Calculated properties

Calculations on monoclinic Al2Si2O7 (C2/c, No. 15) with r2SCAN+rVV10 yield an atomic volume of 10.4 Å³ per atom.
Calculations on AgCuHgGeTe4 (I-4) with r2SCAN yield an atomic volume of 30.4 Å³ per atom.
With r2SCAN+U, we obtain for triclinic W2FeLi4SbO12 (P1, No. 1) an atomic volume of 10.1 Å³ per atom.
Calculations on hexagonal ZnZr5Sb3 (P63/mcm, No. 193) with r2SCAN yield an atomic volume of 21.0 Å³ per atom.